First-principles data

Task: estimate the HSE06 hybrid DFT result for Ca on Al's site next to Zn on Al's site in α-Al2O3 (R-3c) (in its lowest form at each charge) (remark: not checked against measurements).
Answer: change in formation energy at a hydrostatic volume change of -1.5% (charge 0) 446 meV, change in formation energy at a hydrostatic volume change of +1.5% (charge 0) -448 meV, change in formation energy at -2% biaxial strain in the (001) plane (charge 0) 959 meV, change in formation energy at +2% biaxial strain in the (001) plane (charge 0) -996 meV, change in formation energy at -1% strain under uniaxial stress along [100] in the most favourable orientation (charge 0) 120 meV and change in formation energy at +1% strain under uniaxial stress along [100] in the most favourable orientation (charge 0) -250 meV

Q: What does HSE06 hybrid DFT give for the hydrogen-zirconium pair (H_i–Zr_Si) in alpha-quartz silica (ground-state structure at each charge state q) (remark: not checked against measurements)?
A: The change in formation energy at a hydrostatic volume change of -1.5% (charge -1, Fermi level at the valence band top) is 92 meV, the change in formation energy at a hydrostatic volume change of +1.5% (charge -1, Fermi level at the valence band top) is -87 meV, the change in formation energy at -2% biaxial strain in the (001) plane (charge -1, Fermi level at the valence band top) is 205 meV, the change in formation energy at +2% biaxial strain in the (001) plane (charge -1, Fermi level at the valence band top) is -173 meV, the change in formation energy at -1% strain under uniaxial stress along [100] in the most favourable orientation (charge -1, Fermi level at the valence band top) is 9 meV and the change in formation energy at +1% strain under uniaxial stress along [100] in the most favourable orientation (charge -1, Fermi level at the valence band top) is -88 meV.

Q: What does HSE06 hybrid DFT give for the nitrogen-chlorine pair (N_C–Cl_C) in 4H-silicon carbide (ground-state structure at each charge state q) (remark: not checked against measurements)?
A: The change in formation energy at a hydrostatic volume change of -1.5% (charge 0) is 291 meV, the change in formation energy at a hydrostatic volume change of +1.5% (charge 0) is -289 meV, the change in formation energy at -2% biaxial strain in the (001) plane (charge 0) is 692 meV, the change in formation energy at +2% biaxial strain in the (001) plane (charge 0) is -804 meV, the change in formation energy at -1% strain under uniaxial stress along [100] in the most favourable orientation (charge 0) is 75 meV and the change in formation energy at +1% strain under uniaxial stress along [100] in the most favourable orientation (charge 0) is -269 meV.